Within PBEsol at r2SCAN's lattice, the N-Mg pair (N_{O}–Mg_{Zr}) in monoclinic zirconium oxide in P21/c, no. 14 (q = +2, 3-coordinate O site, point group C1) is found to have a defect bond length d_N-O (shortest) of 1.316 Å.